At the r²SCAN level, Ni2In-type MnNiGe shows a shear modulus of 67 GPa and a Young's modulus of 173 GPa.

According to r²SCAN, LiI (Fm-3m) has a shear modulus of 14 GPa and a Young's modulus of 34 GPa. In the lab, it shows a shear modulus of 10.89 GPa (rock salt, single crystal, 295 K, Hill average of single-crystal constants, ultrasonic pulse) and a Young's modulus of 27.45 GPa (NaCl structure, polycrystal, 298 K, Voigt-Reuss-Hill average of single-crystal constants, from single-crystal elastic constants).

At the r²SCAN level, Nb3Mn3Si2B (No. 189) shows a shear modulus of 131 GPa and a Young's modulus of 293 GPa.

At the r²SCAN level, V5Pd4Au6 (No. 12) shows a shear modulus of 49 GPa and a Young's modulus of 133 GPa.